DFT results

Pb₃Sn₂S₄Se (Imm2); r2SCAN meta-GGA; calculated HOMO-LUMO energy gap ΔE_HL: 0.105 eV
TaVSi(100) surface (P4/nmm), 5.3 Å film; MS0; N(E) within ~0.2 eV of E_F: 0.757 states/eV per atom
MgPtAl (Pnma), neutral platinum-site vacancy, 24-atom cell; r2SCAN+rVV10; N(E) within ~0.4 eV of E_F: 0.330 states/eV per atom
BaMg2SbBi (Cm); HSE06 hybrid DFT; cell volume per atom: 33.2 Å³ per atom